{"formula": "monoclinic Cd2Hg2S3Te", "sg": "Pm, #6", "case": "neutral Hg on the Te site, 32-atom cell, chemical potentials of the pure elements", "xc": "DFT (PBEsol)", "E_f [eV]": 1.07}
{"formula": "monoclinic TiSn2S2Se4", "sg": "Cm, #8", "case": "substitutional I impurity at the Se site (site 1 of 4), 1 in every 12 substituted", "xc": "r2SCAN+D3(BJ)", "substitution energy E_sub [eV]": -0.30}
{"formula": "Pd4Ni2Si5Ge3", "sg": "Cm", "xc": "HSE06 hybrid DFT", "density of states within about 0.4 eV of the Fermi energy [states/eV per atom]": 0.258}
{"formula": "tetragonal Ag2ZnIn", "sg": "I4/mmm, #139", "xc": "HSE06 hybrid DFT", "density of states within about 0.2 eV of the Fermi energy [states/eV per atom]": 0.247, "mean Fermi speed [10⁵ m/s]": 12.40}